First-principles data

rVV10 run on SrYAuS3 [Cmcm] finished: calculated min. direct gap = 1.560 eV
DD-RSH-CAM run on Cu2ZnCdV2O8 [C2/m], under biaxial strain of +4.5% in the (001) plane finished: calculated min. direct gap = 4.172 eV
evGW0@r²SCAN run on KInW2O8 [P-3m1] finished: calculated min. direct gap = 7.242 eV
HSE06 run on Cd2SeTe [P-4m2], -2.25% uniaxial strain along [001] finished: calculated min. direct gap = 1.357 eV, E_strain = 1.277 meV/atom, uniaxial stress σ (positive in tension) = -0.550 GPa
DD-r²SCANH+SOC run on SrSn3O4 [P-62c] finished: calculated min. direct gap = 2.926 eV
HSE06 run on SrO3 [Aea2], on the lattice of CaO3 finished: calculated min. direct gap = 4.610 eV
GFN1-xTB (tight binding) run on W3MoS2Se6 [P3m1], under biaxial strain of +1.5% in the (0001) plane (remark: doubtful: it relaxed to a cell whose proportions differ from the given one's by over 8%) finished: calculated min. direct gap = 0.954 eV
r²SCANh run on tetragonal CaWO4 finished: calculated min. direct gap = 5.413 eV
r²SCAN50 run on CdHfO3 [R-3], +1.6% biaxial strain in the (10-10) plane finished: calculated min. direct gap = 7.932 eV
HSE06 run on ZrSn3S6Se2 [R-3m] finished: calculated min. direct gap = 1.421 eV
TASK run on 9R perovskite BaSiO3, [1-100] axis strained by -4.5%, remaining dimensions unchanged finished: calculated min. direct gap = 6.355 eV
HISS+SOC run on SrW2O6 [C2/m], under biaxial strain of -0.5% in the (001) plane finished: calculated min. direct gap = 3.119 eV, E_strain = 0.782 meV/atom, avg. in-plane stress (+ = tension) = -1.737 GPa
r²SCAN+D3(BJ)-ATM run on CsKSb2SSe3 [P1], under biaxial strain of -0.75% in the (001) plane finished: calculated min. direct gap = 1.908 eV
HISS run on ordered Sn0.25Ge0.125Si0.625 [P3m1] (remark: doubtful) finished: calculated min. direct gap = 0.535 eV
BEEF-vdW run on Mg6SeTe5 [R3], under biaxial strain of +3% in the (10-10) plane finished: calculated min. direct gap = 1.948 eV
HSE06 run on MgGa2TiO6 [R3] finished: calculated min. direct gap = 5.260 eV
DD-PBE0 run on CsBr [P63/mmc], on the lattice of CsI finished: calculated min. direct gap = 7.193 eV; vs observed: unstrained CsBr (CsCl type, Pm-3m): band gap 7.3 eV (mostly low-temperature values)
r²SCAN+D4 run on ordered Mg0.2Zn0.8S [I-4] finished: calculated min. direct gap = 2.963 eV
r2SCAN run on PbLaAgSeTe2 [Cmcm] finished: calculated min. direct gap = 1.462 eV
r2SCAN run on K5NaO2Po [P4/mmm] finished: calculated min. direct gap = 0.972 eV
HSE06 run on Pb3Hg3SeTe5 [Pmm2] finished: calculated min. direct gap = 1.067 eV
HISS run on InHCl [I4/mmm], external pressure of 2 GPa finished: calculated min. direct gap = 3.534 eV
LDA run on LiAlS2 [R-3m] finished: calculated min. direct gap = 2.927 eV
HSE06 run on Pb6SeTe5 [C2/m] finished: calculated min. direct gap = 1.100 eV